DFT results

## (110)-oriented SnAuYCa surface [F-43m], 12.9 Å slab
DFT-HSE06 results
work function: 3.37 eV

## ZnPtHf [P-62m], vanadium-for-Hf substitution, 11.1% V-doped
DFT-r2SCAN results
density of electronic states g(E) within roughly 0.4 eV on either side of the Fermi level: 0.542 states/eV per atom
spin polarization around the Fermi energy: -0.55 %
net spin magnetisation per cell: 2.456 μB
maximum local spin moment: 2.260 μB

## CaBa3Se4 [Cmmm], S-for-Se substitution (next to 5 Ba and 1 Ca), 1-in-16 replacement
DFT-r2SCAN results
calculated largest energy gap near the Fermi level: 2.311 eV
calculated energy of the lowest unoccupied state relative to the highest occupied state: 2.311 eV

## IrRuY8Se6 [Immm]
DFT-r2SCAN results
cell volume per atom: 24.5 Å3/atom

## (11-20)-oriented Al5PSb4 surface [R3m], 8.5 Å slab
PET-OMAD-S+D3(BJ) (machine-learned potential) results
surface energy σ: 0.82 J/m²

## YMg3Ca2 [P4/mmm], Zn-for-Mg substitution (14-fold site), 1-in-12 replacement
DFT-PBEsol results
ΔE_sub: -0.28 eV

## Zn7Ru9Sb8 [Fm-3m], As-for-Sb substitution (4-fold site), 1-in-8 replacement
PET-MAD-S 1.6 (machine-learned potential) results
ΔE_sub: -0.03 eV

## Pb2SrO2Cl2 [C2/m], 2D sheet, N = 3 layers
r2SCAN+rVV10 results
VBM depth below vacuum: 6.19 eV

## (100)-oriented Zn2BeTe3 surface [Imm2], 6.3 Å slab
DFT-r2SCAN results
VBM depth below vacuum: 5.54 eV

## GaAlIn8P6Sb4 [C2]
DFT-HSE06 results
average distance d_avg from Al to the 4 nearest atoms: 2.554 Å
average distance d_avg from Ga to the 4 nearest atoms: 2.559 Å

## La4SiAs2Se [P2/m], P-for-Si substitution, 1-in-4 replacement
DFT-r2SCAN results
unit cell dimension a: 7.568 Å
lattice parameter b: 4.373 Å
unit cell dimension c: 7.577 Å
average bond length at the dopant site (6 nearest neighbors): 3.064 Å
lattice volume change on a per-atom basis: -0.557 %

## PdTa3 [Pm-3n]
PBEsol+DMFT results
largest lasting magnetic moment of any d shell in the paramagnetic regime: 0.027 μB
instantaneous d-shell moment (maximum over sites): 0.893 μB
quasiparticle mass renormalisation: 1.007

## (100)-oriented Mg2Sr3Ba3 surface [Immm], 8.9 Å slab
DFT-PBEsol results
surface energy σ: 0.41 J/m²

## YbZn2As2 [P-3m1]
HISS results
remark: doubtful
calculated bandgap energy: 0.93 eV

## Rb5AgAs2 [R-3m]
r2SCAN+rVV10+SOC results
ΔEf: -0.45 eV atom⁻¹

## PbSnGa6Pt4Ba4 [P1]
N12 results
remark: doubtful: it includes the strain energy of another functional's geometry
ΔEf: -0.64 eV atom⁻¹

## CrHfCN [P4/mmm], Si substituting for C, 1 in 8
DFT-HSE06 results
net spin magnetisation per cell: 0.000 μB
maximum local spin moment: 2.752 μB

## AlAg2Y3 [P4/mmm]
SOGGA results
remark: doubtful: it includes the strain energy of another functional's geometry
ΔEf: -0.35 eV atom⁻¹

## Fe4Pt3Pd2 [C2/m], (001) surface, 23.0 Å film
vdW-DF-C09 results
work function: 4.84 eV

## CV2 [P-3m1], Bi substituting for V, 1 in 18
DFT-r2SCAN results
ΔE_sub: 5.39 eV

## ZnPS3 [R-3]
BEEF-vdW results
ΔEf: -0.47 eV atom⁻¹

## GaAu2Ti [P4/mmm], neutral Ga vacancy, 32-atom supercell
DFT-r2SCAN results
density of electronic states g(E) within roughly 0.4 eV on either side of the Fermi level: 0.516 states/eV per atom
spin polarization around the Fermi energy: 18.28 %
net spin magnetisation per cell: 8.617 μB
maximum local spin moment: 0.830 μB

## Pt4SrB [P6/mmm]
DFT-r2SCAN results
unit cell dimension a: 5.553 Å
unit cell dimension c: 7.516 Å

## (10-10)-oriented Al2O3 surface [P63/mmc], 10.5 Å slab
DFT (LDA) results
EA: 3.75 eV
experiment: Al2O3 (amorphous): electron affinity 3 eV

## BaGa2Si2 [Cmcm]
MACE-MPA-0 (machine-learned potential) results
cell volume per atom: 23.2 Å3/atom

## GaAlIn8P4Sb6 [C2]
MACE-MPA-0 (machine-learned potential) results
cell volume per atom: 30.6 Å3/atom

## Ta7V6 [R-3m]
PET-MAD-S 1.6 (machine-learned potential) results
ΔEf: -0.05 eV atom⁻¹

## (101)-oriented In2MgPo4 surface [I-42m], 17.1 Å slab
DFT-PBEsol results
calculated bandgap energy: 0.41 eV

## AlMnF5 [Cmcm], Cu-for-Mn substitution, 1-in-6 replacement
DFT-PBEsol results
net spin magnetisation per cell: 24 μB
maximum local spin moment: 4.214 μB

## Cu5Mg [P6/mmm], Mn-for-Mg substitution, 1-in-6 replacement
DFT-r2SCAN results
unit cell dimension a: 4.798 Å
unit cell dimension c: 4.069 Å
average bond length at the dopant site (6 nearest neighbors): 2.733 Å
lattice volume change on a per-atom basis: -0.376 %

## (110)-oriented Pt2La3Ca surface [Pmc21], 4.3 Å slab
DFT-r2SCAN results
surface energy σ: 0.70 J/m²

## Cu3Ag5 [Cm], neutral Ag vacancy (site 2 of 4), 32-atom simulation cell, Cu-rich chemical potentials
DFT (LDA) results
remark: doubtful: it includes the strain energy of another functional's geometry
defect formation energy: 1.64 eV